First-principles data

We ran r²SCAN on Lu₄Ir₂Sb₃ (P3̄m1, trigonal) and found that its energy of formation is -1.0 eV per atom.
We ran PBE on ordered KI₀.₅Cl₁.₅ (R3̄m, rhombohedral) and found that its energy of formation is -1.4 eV per atom.
When TaPt5Si (P4/mmm) is calculated with r²SCAN, the energy of formation is -0.7 eV per atom.
When TiOF2 (Cc) is calculated with r2SCAN+rVV10, the energy of formation is -3.6 eV per atom.
When GaSbO4 (P2/c) is calculated with HSE06, the energy of formation is -1.6 eV per atom.
We ran r²SCAN on K₂Sr(CO₃)₂ (R3̄m, rhombohedral) and found that its energy of formation is -2.2 eV per atom.
We ran r²SCAN on InMo₂S₄ (R3̄m, rhombohedral) and found that its energy of formation is -0.8 eV per atom.
When lithium antimony hexafluoride (R3̄, rhombohedral) is calculated with r2SCAN+rVV10, the energy of formation is -2.8 eV per atom.